Simulation summary

| Formula | Symmetry | System | Functional | Lowest optical phonon at the zone centre (negative if imaginary) [cm⁻¹] |
|---|---|---|---|---|
| PbTe (lead(II) telluride) | P63/mmc | +1.2% (11-20) biaxial strain | MACE-MPA-0 (machine-learned potential) | -28.68 |